optB88-vdW//rev-vdW-DF2 predicts that the reaction Ni(CH2CHCH2)(Cp)* → Ni(CH2CHCH2)* + (Cp)* on Al/Ni-terminated NiAl(110) precovered with 12.8 Al per nm² (0.94 nm² cell) (remark: the same calculation in rev-vdW-DF2 missed its lab check on clean surfaces' barriers; the barrier may be far too high, as the path may not begin at the reactant's lowest pose; the saddle has no imaginary mode on a rigid slab; DFT didn't follow the whole path; it binds differently on the clean surface; the clean surface's value is doubtful) has a transition-state destabilisation relative to the clean surface, both energies referenced to the gas (positive = less stable) of -1.61 eV.

optB88-vdW//rev-vdW-DF2 predicts that the reaction Ir(EtCp)(chd)* + O* → Ir(cyclo[C(CHCH3)CHCHCHCH])(chd)* + OH* on Ir(111) precovered with 7.4 O per nm² (1.61 nm² cell, chd: 1,3-cyclohexadiene) (remark: the same calculation in rev-vdW-DF2 missed its lab check on clean surfaces' barriers; it binds differently on the clean surface; the clean surface's cell may differ in width) has a transition-state destabilisation relative to the clean surface, both energies referenced to the gas (positive = less stable) of 0.36 eV.

RPBE//rev-vdW-DF2 gives the reaction Cu(hfac)(cod)* → Cu(cyclo[CCH2CH2CHCHCH2CH2CH])(hfac)* + H* on Al-terminated θ-CuAl2(001) precovered with 1.6 CH3CH(CH2)CH3 per nm² (1.83 nm² cell, cod: 1,5-cyclooctadiene, hfac: hexafluoroacetylacetonate) (remark: the layer has a lower arrangement that the search missed; the barrier may be too high, as the path starts above the reactants' lowest state; the barrier may be too low, as DFT didn't follow the whole path; the clean surface was searched harder than the layer; the clean surface's value is doubtful; it binds differently on the clean surface) a transition-state destabilisation relative to the clean surface, both energies referenced to the gas (positive = less stable) of -0.16 eV.

RPBE//rev-vdW-DF2 gives the reaction Rh(acac)(cod)* → Rh(cyclo[CCH2CH2CHCHCH2CH2CH])(acac)* + H* on Rh(211) precovered with 4.5 Si per nm² (1.78 nm² cell, acac: acetylacetonate, cod: 1,5-cyclooctadiene) (remark: the clean surface was searched harder than the layer; it binds differently on the clean surface) a transition-state destabilisation relative to the clean surface, both energies referenced to the gas (positive = less stable) of 0.81 eV.

optB88-vdW//rev-vdW-DF2 gives the surface reaction CH3OH_ads → CH3O_ads + H_ads on Mo(110) with 4.5 × 10¹⁴ cm⁻² of preadsorbed N(CH3)2 (1.12 nm² cell) (remark: the same calculation in rev-vdW-DF2 missed its lab check on clean surfaces' barriers; the layer rearranges into a higher form than its reference, and a lower one may exist; it binds differently on the clean surface) a transition-state destabilisation relative to the clean surface, both energies referenced to the gas (positive = less stable) of 0.48 eV.

RPBE//rev-vdW-DF2 predicts that the reaction Ru(cymene)(tmm)* + O* → Ru(cyclo[C(C(CH3)2)CHCHC(CH3)CHCH])(tmm)* + OH* on Ru(0001) precovered with 7.5 O per nm² (1.59 nm² cell, cymene: p-cymene, tmm: trimethylenemethane) (remark: the clean surface's cell may differ in width; the clean surface's value is doubtful) has a transition-state destabilisation relative to the clean surface, both energies referenced to the gas (positive = less stable) of -0.76 eV.

optB88-vdW//rev-vdW-DF2 gives the dissociation of adsorbed Si2H6 into adsorbed SiH3SiH2 and H on CO-precovered Ni/Si-terminated NiSi(111) (8.6 CO/nm²) (1.16 nm² cell) (remark: the same calculation in rev-vdW-DF2 missed its lab check on clean surfaces' barriers; the surface itself rearranges; the layer rearranges into a higher form than its reference, and a lower one may exist; it binds differently on the clean surface; the clean surface's value is doubtful) a transition-state destabilisation relative to the clean surface, both energies referenced to the gas (positive = less stable) of 1.18 eV.

rev-vdW-DF2 gives cleavage of Si3H8* into SiH3SiH2SiH2* + H* on a tetragonal MoSi2(112) slab terminated by Si and pre-covered by 9.7 CO per nm² (1.24 nm² cell) (remark: this method missed its lab check on clean surfaces' barriers; the layer has a lower arrangement that the search missed; the surface itself rearranges; counts from the reactant's rearranged layer; the top may be too high, as its layer is in a higher form than the reactant's; may include a further rebuilding of the surface; it binds differently on the clean surface; the top lies below the separated reactants or products) a transition-state destabilisation relative to the clean surface, both energies referenced to the gas (positive = less stable) of 0.47 eV.

RPBE//rev-vdW-DF2 gives SiH2Cl2(a) → SiHCl2(a) + H(a) on Si-terminated TaSi2(10-12) predosed to a coverage of 6.5 I atoms/nm² (1.53 nm² cell) (remark: the barrier may be too high, as the path starts above the reactants' lowest state; the layer rearranges into a higher form than its reference, and a lower one may exist; the search may have missed a lower arrangement of the layer; it binds differently on the clean surface) a transition-state destabilisation relative to the clean surface, both energies referenced to the gas (positive = less stable) of 3.86 eV.

RPBE//rev-vdW-DF2 gives the reaction CoCp2* → Co(Cp)* + (Cp)* on Co/Si-terminated CoSi(100) precovered with 6.4 Cl per nm² (1.56 nm² cell) (remark: the clean surface's value is doubtful; DFT didn't follow the whole path; it binds differently on the clean surface) a transition-state destabilisation relative to the clean surface, both energies referenced to the gas (positive = less stable) of 0.69 eV.

RPBE//rev-vdW-DF2 predicts that the reaction Al(CH3CH(CH2)CH3)3* → Al(CH3CH(CH2)CH3)2* + CH3CH(CH2)CH3* on Al-terminated RuAl(100) precovered with 1.9 acac per nm² (1.61 nm² cell, acac: acetylacetonate) (remark: the barrier may be too high, as the path starts above the reactants' lowest state; the clean surface was searched harder than the layer; only an estimate, as no saddle converged; it binds differently on the clean surface) has a transition-state destabilisation relative to the clean surface, both energies referenced to the gas (positive = less stable) of 2.05 eV.

RPBE//rev-vdW-DF2 predicts that the reaction SiH3Cl* → SiH2Cl* + H* on Si-terminated PtSi(011) (axes b < a < c) precovered with 3.8 CH2CHCH2 per nm² (1.58 nm² cell) (remark: it binds differently on the clean surface) has a transition-state destabilisation relative to the clean surface, both energies referenced to the gas (positive = less stable) of 0.47 eV.